MACE-MPA-0 (machine-learned potential) predicts that La4HfZr2O12 (space group R-3) has a Debye characteristic temperature from elastic data of 432.4 K.
PBEsol predicts that TaWSi4 (space group P-1) has a Debye characteristic temperature from elastic data of 581.8 K.
PBEsol+D3(BJ) predicts that ZnCdS2 (space group P-4m2) has a Debye characteristic temperature from elastic data of 249.4 K.
PET-OMAD-S (machine-learned potential) predicts that Ga3Al2AsSb4 (space group Imm2) has a Debye characteristic temperature from elastic data of 261.2 K.
PET-MAD-S 1.6 (machine-learned potential) predicts that KNa3Ga6 (space group I4mm) has a Debye characteristic temperature from elastic data of 233.1 K.
PBEsol gives NaLiTaNbO6 (space group R3) a Debye characteristic temperature from elastic data of 379.0 K.
PET-OMat-S (machine-learned potential) predicts that CsSnI2Br perovskite (space group P4/mmm) has a Debye characteristic temperature from elastic data of 125.5 K.
optB88-vdW gives ordered GeTe0.25Se0.75 (space group R3m) a Debye characteristic temperature from elastic data of 231.2 K.
MACE-MPA-0 (machine-learned potential) gives Cs2NbSbO6 (space group Fm-3m) a Debye characteristic temperature from elastic data of 509.9 K.
PET-OMAD-S (machine-learned potential) predicts that ordered CdSe0.5S0.5 (space group Cm) has a Debye characteristic temperature from elastic data of 193.8 K.
PET-OMAD-S (machine-learned potential) gives SnC2Si9 (space group Cm) a Debye characteristic temperature from elastic data of 358.3 K.
PBEsol gives Cu3In2AlO6 (space group C2/m) a Debye characteristic temperature from elastic data of 401.8 K.
PBEsol predicts that Ti2CO (space group R-3m) has a Debye characteristic temperature from elastic data of 817.5 K.
PET-OMAD-S (machine-learned potential) gives Zr3TaC4 (space group Pm-3m) a Debye characteristic temperature from elastic data of 617.8 K.
MACE-MPA-0 (machine-learned potential) gives In2Al2P3As (space group Cmm2) a Debye characteristic temperature from elastic data of 347.9 K.
PBEsol gives Li2Ga2SiGe (space group P-4m2) a Debye characteristic temperature from elastic data of 408.5 K.
SevenNet-0 (machine-learned potential) predicts that InGa4PSb4 (space group Cm) has a Debye characteristic temperature from elastic data of 195.1 K.
PET-MAD-S 1.6 (machine-learned potential) gives K4AgAuSb2 (space group C2/m) a Debye characteristic temperature from elastic data of 127.4 K.
MACE-MPA-0 (machine-learned potential) predicts that ordered In0.5Al1.5O3 (space group Cm) has a Debye characteristic temperature from elastic data of 615.9 K.
PET-OMAD-S (machine-learned potential) predicts that Al5P2As3 (space group Cm) has a Debye characteristic temperature from elastic data of 408.3 K.
PBEsol predicts that Zn5Se2Te3 (space group R3m) has a Debye characteristic temperature from elastic data of 239.4 K.
SevenNet-0 (machine-learned potential) gives Al2SnO5 (space group Cmcm) a Debye characteristic temperature from elastic data of 589.1 K.
PBEsol predicts that LaScBr4Cl2 (space group Pm) has a Debye characteristic temperature from elastic data of 155.3 K.
SevenNet-l3i5 (machine-learned potential) gives ScInGa2O6 (space group R3) a Debye characteristic temperature from elastic data of 500.4 K.